Calculated properties

crystal	case	method	remark	result
Ge–Si oxidation by HO₂⁻(aq) in SiGe modeled as the GeH₂(SiH₃)-SiH₃ cluster	stepwise oxidation mechanism, 2 additional explicit waters, etchant concentration 1 mol/L	r2SCAN-D4/SMD//B3LYP-D4	this method missed its lab check; the vibrations don't confirm a saddle	ΔG_TS1 relative to the sum of the isolated reactants (Si–O bond making, T = 25 °C) 32.7 kJ/mol
gas-phase dissociative electron attachment e⁻ + Mo(MeCp)(CO) → Mo(CO)⁻ + MeCp	-	B2GP-PLYP-D3(BJ)//ωB97X-D3(BJ)	not checked against measurements; a ground state's spin is unsure; spin-contaminated	Eth (thermochemical, 0 K) 3.78 eV